First-principles data

Boltzmann equation in PET-MAD, on a structure that the potential relaxed and DFT didn't run on Ba2Pb [Pnma, no. 62], temperature: 300 finished: share of the lattice thermal conductivity that is tunnelling between modes at 300 K by the Boltzmann equation in a learned potential = 11 %, share of the heat-carrying phonons' scattering that is by four-phonon collisions at 300 K by the Boltzmann equation in a learned potential = 12 %, free path beyond which half of the heat is carried at 300 K by the Boltzmann equation in a learned potential = 15.5 nm
r2SCAN meta-GGA run on Rb2Ga2Sb2O7 [P-3m1] finished: volume = 19.1 Å³/atom